DFT results

Ta3Al2C [P4132, No. 213], (001)-oriented surface, 8.8 Å film by PET-OMAD-S (machine-learned potential) => surface energy γ 2.93 J/m2
MgPd6Zn5 [Cmmm, No. 65], (010)-oriented surface, 18.4 Å film by DFT (PBEsol) => surface energy γ 1.61 J/m2
Ag4ZnIn2 [C2/m, No. 12], (100)-oriented surface, 11.9 Å film by r2SCAN meta-GGA => surface energy γ 0.77 J/m2
Nb2Ni [I4/mcm], (100) surface, 12.3 Å film by OFR2 (remark: doubtful: it includes the strain energy of another functional's geometry) => surface energy γ 2.64 J/m2
Fe4CoSi [P4/mmm, No. 123], (110)-oriented surface, 7.9 Å film by DFT (PBEsol) => surface energy γ 2.48 J/m2
SrReO3 [C2/m, No. 12], (100)-oriented surface, 12.3 Å film by MACE-MPA-0 (machine-learned potential) => surface energy γ 0.52 J/m2
Y2Pt2In3 [C2/m, No. 12], (001)-oriented surface, 6.8 Å film by HSE06 hybrid DFT (remark: doubtful: it includes the strain energy of another functional's geometry) => surface energy γ 1.06 J/m2
CrRu3 [P63/mmc, No. 194], (0001)-oriented surface, 8.4 Å film by SevenNet-0 (machine-learned potential) => surface energy γ 2.34 J/m2
LaYInGa [F-43m, No. 216], (110)-oriented surface, 7.9 Å film by r2SCAN+SOC => surface energy γ 0.96 J/m2
Rb2NiBr5 [I4mm, No. 107], (100)-oriented surface, 11.1 Å film by MACE-MPA-0 (machine-learned potential) => surface energy γ 0.08 J/m2
SrPd2InSi [P4/nmm, No. 129], (100)-oriented surface, 4.3 Å film by optB88-vdW => surface energy γ 0.95 J/m2
Heusler TiCo2Ge, (110)-oriented surface, 4.1 Å film by DFT (PBEsol) => surface energy γ 1.90 J/m2
Pt3Sn4 [C2/m], (001) surface, 16.2 Å film by PET-OMat-S (machine-learned potential) => surface energy γ 0.71 J/m2
NiAuSn4 [P4/mmm, No. 123], (101)-oriented surface, 7.4 Å film by HSE06 hybrid DFT (remark: doubtful: it includes the strain energy of another functional's geometry) => surface energy γ 0.43 J/m2
Fe2PtAl3 [P4/mmm, No. 123], (110)-oriented surface, 8.2 Å film by MACE-MPA-0 (machine-learned potential) => surface energy γ 1.52 J/m2
MgLa2SnO6 [R-3], (11-20) surface, 8.5 Å film by r2SCAN meta-GGA => surface energy γ 1.22 J/m2
KSrBr3 [Cmcm, No. 63], (110)-oriented surface, 12.6 Å film by DFT (PBEsol) => surface energy γ 0.28 J/m2
Nb2Mn3Al [P63/mmc, No. 194], (10-10)-oriented surface, 4.2 Å film by SevenNet-0 (machine-learned potential) => surface energy γ 2.43 J/m2
CrB-type NbB [Cmcm], (100) surface, 8.2 Å film by DFT (PBEsol) => surface energy γ 4.19 J/m2
Sc2InN [P63/mmc, No. 194], (10-10)-oriented surface, 5.6 Å film by DFT (PBEsol) => surface energy γ 1.65 J/m2
germanium disulphide [Fdd2, No. 43], (010)-oriented surface, 20.7 Å film by MACE-MPA-0 (machine-learned potential) => surface energy γ 0.24 J/m2
Pt2NiCu3 [C2/m], (100) surface, 11.7 Å film by r2SCAN+rVV10 => surface energy γ 2.44 J/m2
SrPt2GaAl [I-4m2, No. 119], (100)-oriented surface, 10.5 Å film by HSE06 hybrid DFT (remark: doubtful: it includes the strain energy of another functional's geometry) => surface energy γ 1.09 J/m2
ZrPtZnIn [F-43m, No. 216], (110)-oriented surface, 6.9 Å film by r2SCAN+SOC (remark: doubtful: it includes the strain energy of another functional's geometry) => surface energy γ 1.12 J/m2